First-principles data

compound & symmetry & theory & formation energy per atom [eV atom⁻¹] \\
\hline
CsGaSnTe3 & Cmcm & r2SCAN+rVV10 & -0.7 \\
AuBa2 & Pbca & r2SCAN & -0.6 \\
LaAgLi2Br6 & R3 & r2SCAN+rVV10 & -1.6 \\
PdLaBa2O6 & Fm-3m & r2SCAN & -2.3 \\